Simulation summary

r2SCAN meta-GGA predicts that MoTa (space group P4/nmm) has a transport spin polarization (negative if minority spins dominate) of 0.00 %, a lowest Drude plasma frequency in any crystal direction of 7.06 eV, a plasma frequency maximized over polarization directions of 7.61 eV, a resistivity scaling figure of merit ρ<sub>0</sub> × λ of 7.3 10⁻¹⁶ Ω m², a best-axis ρλ product of 7.0 10⁻¹⁶ Ω m² and a resistivity × electron MFP, worst axis of 8.2 10⁻¹⁶ Ω m².
r²SCAN+U gives Mo<sub>2</sub>V<sub>2</sub>O<sub>11</sub> (space group P1) a volume of 13 A^3/atom.
r2SCAN meta-GGA predicts that Sc<sub>5</sub>B<sub>4</sub>N<sub>3</sub> (space group P-3m1) (spin-orbit: if heavy) has an intrinsic (phonon-limited) resistivity along the easy transport direction at 300 K of 16.03 micro-ohm cm, a ratio of the largest to the smallest principal resistivity of 3.26, a r2SCAN Ziman electron-phonon resistivity at 77 K, SOC-corrected where applicable of 0.60 micro-ohm cm, a phonon-limited TCR at 300 K (r2SCAN, including any SOC correction) of 0.539 % per K, a Drude relaxation time at 300 K (r2SCAN, with any spin-orbit correction) of 21.6 fs and an unscreened plasma frequency (r2SCAN, spin-orbit corrected where applicable) of 3.29 eV.
r2SCAN meta-GGA gives Ir<sub>6</sub>NbLi (space group Fm-3m) a rigidity modulus of 157 GPa and a Young's modulus (Y) of 399 GPa.
Boltzmann equation in r²SCAN predicts that AgNbO3 (space group Pbcm) has an off-diagonal fraction κ<sub>OD</sub>/κ<sub>L</sub> at 300 K (BTE, r2SCAN) of 37.22 %, a ratio of κ<sub>L</sub> in the most conductive direction to that in the least conductive at 300 K (Boltzmann transport, r²SCAN) of 1.91, a κ<sub>lat</sub> along the lowest-conductivity axis (T = 300 K, r²SCAN) of 2.10 W/m-K, an average phonon linewidth-to-frequency ratio at 300 K from the Boltzmann transport equation with r2SCAN of 4.80 % and a lattice thermal conductivity (κ<sub>xx</sub> + κ<sub>yy</sub> + κ<sub>zz</sub>)/3 at 300 K (r2SCAN, BTE) of 2.80 W/m-K.
r2SCAN meta-GGA gives MoV<sub>4</sub> (space group R-3m) (remark: the magnetic order is undecided) a highest magnetic moment on any atom of 0.60 μ_B, a saturation magnetization of 0.00 T, an absolute value of the spin polarization at E<sub>F</sub> of 0.00 % and an energy of the lowest non-ferromagnetic order relative to the ferromagnetic state of -3.5 meV per magnetic atom.
r2SCAN meta-GGA gives Ba<sub>3</sub>NaO<sub>2</sub> (space group Pmmn) a volume of 41 A^3/atom.
r2SCAN meta-GGA gives Au<sub>2</sub>CaSrNa (space group P4<sub>2</sub>/mnm) a magnetization M of 0.0 μB per atom.
anisotropic Eliashberg theory in r²SCAN gives Ga<sub>3</sub>S<sub>4</sub> (space group P-3m1) (spin-orbit: if heavy) a superconducting transition temperature from anisotropic Eliashberg theory in r2SCAN, including any correction for spin-orbit coupling of 8.2 K.
r²SCAN+U+rVV10 predicts that Mg<sub>4</sub>CuO<sub>5</sub> (space group P-1) has a ΔE<sub>f</sub> of -2.6 eV per atom.
r²SCAN+rVV10 predicts that the (10-17) Sn<sub>2</sub>Na<sub>2</sub>Rb<sub>2</sub>Sb<sub>2</sub>BrCl surface (space group R3m) (remark: may be polar) has a surface energy γ of 0.4 J/m^2.
r2SCAN meta-GGA predicts that TiZr<sub>15</sub>Zn<sub>16</sub>N<sub>32</sub> (space group P1) has an electronic contribution to the dielectric constant of 6.90, a wavenumber of the lowest optical phonon at the Γ point of 58 1/cm, a highest zone-centre vibrational frequency including the LO shift of 765 1/cm and an average polar-mode frequency ⟨ω⟩ of 304 1/cm.